Calculated properties

crystal; space group; theory; result; experiment
Y16CoW7O48; P1; r2SCAN meta-GGA; "mass per unit volume 6.32 g/cc; ΔE vs. competing phases 38 meV atom⁻¹; atomisation energy per atom 6.84 eV/atom"; -
cubic Y2O3; Ia-3; r2SCAN+rVV10; "mass per unit volume 5.06 g/cc; ΔE vs. competing phases -544 meV atom⁻¹; atomisation energy per atom 7.37 eV/atom"; density 5.03 g/cm³ (bcc), cohesive energy 6.92 eV per atom
SrZn15V16O48; P1; r2SCAN+U; "mass per unit volume 5.09 g/cc; ΔE vs. competing phases 43 meV atom⁻¹"; -
ordered In0.9375Ga0.0625Sb; Cm; r2SCAN+rVV10; "mass per unit volume 5.65 g/cc; ΔE vs. competing phases 13 meV atom⁻¹; atomisation energy per atom 2.91 eV/atom"; -
Li2PdBr4; Cmce; r2SCAN+rVV10; "mass per unit volume 4.55 g/cc; ΔE vs. competing phases 9 meV atom⁻¹; atomisation energy per atom 3.10 eV/atom"; -
PtS-type PtO; -; DFT (PBEsol); "mass per unit volume 13.83 g/cc; ΔE vs. competing phases 174 meV atom⁻¹; DOS at the Fermi level 0.22 per eV per atom"; density 14.1 g/cm³ (tetragonal, 298 K)
Ag3AuTe2; I4132; r2SCAN meta-GGA; "mass per unit volume 9.00 g/cc; ΔE vs. competing phases 0 meV atom⁻¹; atomisation energy per atom 2.86 eV/atom"; density 9.214 g/cm³ (petzite, cubic, 298 K, X-ray density)
As2SeS2; P21/c; r2SCAN+D4; "mass per unit volume 3.97 g/cc; ΔE vs. competing phases 20 meV atom⁻¹"; -